amorphous oxide of Ga and Zn in the atomic ratio 5:1, Ga atom (neighbours O at 1.82, 1.88 and 1.90 Å; H at 1.55 Å; nearest metal Ga at 2.96 Å; 1.55 Å from the defect) at an O vacancy holding one H (charge 0; as H on metal; the missing O was bonded to 3 Ga; nearest metals Ga at 1.7 Å, Ga at 1.8 Å, Ga at 2.0 Å, Ga at 3.2 Å and Ga at 3.5 Å) by DFT (r2SCAN) (remark: not checked against measurements; a learned potential made the glass; this method's Ga and In couplings were 30 to 70% too small in two measured radicals; the isotropic part lacks core polarization; this form is never the stable one in HSE06) -> Fermi contact term of the ⁶⁹Ga nucleus 135 MHz, ⁶⁹Ga principal hyperfine coupling (smallest in magnitude) 117 MHz, intermediate-magnitude principal value of the ⁶⁹Ga hyperfine tensor 122 MHz, largest-magnitude ⁶⁹Ga A-tensor principal component 166 MHz
Ga<sub>2</sub>O<sub>3</sub> in the amorphous phase, Ga atom (neighbours O at 1.84, 1.90 and 1.94 Å; H at 1.69 Å; nearest metal Ga at 2.82 Å; 1.66 Å from the defect) at an O vacancy holding one H (charge 0; as H on metal; the missing O was bonded to 3 Ga; nearest metals Ga at 1.7 Å, Ga at 2.0 Å, Ga at 2.2 Å, Ga at 3.0 Å and Ga at 3.4 Å) by LAK on r2SCAN geometries (remark: not checked against measurements; a learned potential made the glass; the isotropic part lacks core polarization; this form is never the stable one in HSE06) -> Fermi contact term of the ⁶⁹Ga nucleus 808 MHz, ⁶⁹Ga principal hyperfine coupling (smallest in magnitude) 762 MHz, intermediate-magnitude principal value of the ⁶⁹Ga hyperfine tensor 775 MHz, largest-magnitude ⁶⁹Ga A-tensor principal component 888 MHz
amorphous InGaZnO4 of low density (5.53 g/cm³), Ga atom (neighbours O at 1.83, 1.84 and 1.86 Å; H at 1.65 Å; nearest metal In at 3.06 Å; 1.65 Å from the defect) at an O vacancy holding two H (charge +1; as two H on metals; the missing O was bonded to 2 In, 1 Ga and 1 Zn; nearest metals Ga at 1.7 Å, Zn at 2.0 Å, In at 2.6 Å, In at 2.9 Å and Ga at 3.1 Å) by HSE06 on r2SCAN geometries (remark: a learned potential made the glass; the structure isn't a minimum in HSE06; this method's Ga and In couplings were 30 to 70% too small in two measured radicals; the isotropic part lacks core polarization; this form is never the stable one in HSE06) -> Fermi contact term of the ⁶⁹Ga nucleus 44.6 MHz, ⁶⁹Ga principal hyperfine coupling (smallest in magnitude) 41.1 MHz, intermediate-magnitude principal value of the ⁶⁹Ga hyperfine tensor 42.2 MHz, largest-magnitude ⁶⁹Ga A-tensor principal component 50.6 MHz
amorphous oxide of Ga and Zn in the atomic ratio 1:1, Ga atom (neighbours O at 1.83, 1.84 and 1.91 Å; H at 1.73 Å; nearest metal Zn at 2.76 Å; 1.73 Å from the defect) at an O vacancy holding one H (charge 0; as H on metal; the missing O was bonded to 2 Ga and 1 Zn; nearest metals Ga at 1.8 Å, Ga at 2.0 Å, Zn at 2.4 Å, Ga at 3.6 Å and Ga at 3.7 Å) by DFT (r2SCAN) (remark: not checked against measurements; a learned potential made the glass; this method's Ga and In couplings were 30 to 70% too small in two measured radicals; the isotropic part lacks core polarization; this form is never the stable one in HSE06) -> Fermi contact term of the ⁶⁹Ga nucleus 121 MHz, ⁶⁹Ga principal hyperfine coupling (smallest in magnitude) 97.0 MHz, intermediate-magnitude principal value of the ⁶⁹Ga hyperfine tensor 100 MHz, largest-magnitude ⁶⁹Ga A-tensor principal component 166 MHz
a-InGaZnO (In:Ga:Zn = 1:2:1), Ga atom (neighbours O at 1.88, 1.91, 1.93, 1.99 and 1.99 Å; nearest metal In at 2.71 Å; 4.28 Å from the defect) at an O vacancy (charge +1; the missing O was bonded to 3 Ga; nearest metals Ga at 1.7 Å, Ga at 1.9 Å, Ga at 2.6 Å, Ga at 3.4 Å and Zn at 3.4 Å) by HSE06 on r2SCAN geometries (remark: not checked against measurements; a learned potential made the glass; this method's Ga and In couplings were 30 to 70% too small in two measured radicals; the isotropic part lacks core polarization; this form is never the stable one in HSE06) -> Fermi contact term of the ⁶⁹Ga nucleus 22.2 MHz, ⁶⁹Ga principal hyperfine coupling (smallest in magnitude) 20.5 MHz, intermediate-magnitude principal value of the ⁶⁹Ga hyperfine tensor 20.8 MHz, largest-magnitude ⁶⁹Ga A-tensor principal component 25.4 MHz
amorphous Ga-Zn oxide (Ga:Zn = 2:1), Ga atom (neighbours O at 1.80, 1.90 and 1.95 Å; nearest metal Ga at 2.87 Å; 4.85 Å from the defect) with the most spin in its sphere at an O vacancy holding one H (charge 0; as H on metal; the missing O was bonded to 2 Ga and 1 Zn; nearest metals Zn at 1.6 Å, Ga at 1.9 Å, Ga at 2.2 Å, Zn at 3.3 Å and Zn at 3.6 Å) by DFT (r2SCAN) (remark: not checked against measurements; a learned potential made the glass; this method's Ga and In couplings were 30 to 70% too small in two measured radicals; the isotropic part lacks core polarization; this form is never the stable one in HSE06) -> Fermi contact term of the ⁶⁹Ga nucleus 1370 MHz, ⁶⁹Ga principal hyperfine coupling (smallest in magnitude) 1305 MHz, intermediate-magnitude principal value of the ⁶⁹Ga hyperfine tensor 1311 MHz, largest-magnitude ⁶⁹Ga A-tensor principal component 1494 MHz